First-principles data

Compound	System	Theory	Remark	Integrated IR intensity of a single line as high as the loss peak, per cell [km/mol]
bare molybdenum (110) substrate	loss peak (mostly the scissor of CH2 bonded to C and three Mo) in the infrared difference spectrum (after less before, reacting groups only, field normal to the surface, 20 cm-1 line width) of the step Et* → CH2=CH2* + H* (earlier: Et is adsorbed alone), slab model with a cell area of 1.1 nm²	r2SCAN+rVV10	not checked against measurements; the product may have lower forms	1.1
β-Si3N4(0001) with 6.0 NH2 and 6.0 NH per nm²	loss peak (mostly the scissor of NH2 bonded to Si) in the infrared difference spectrum (after less before, reacting groups only, field normal to the surface, 20 cm-1 line width) of the step N-H* + Ru(EtCp)(dmpd) → N-Ru(EtCp)* + Hdmpd (dmpd = 2,4-dimethylpentadienyl), 1.5 nm² cell	r2SCAN+rVV10	not checked against measurements; the product may have lower forms	92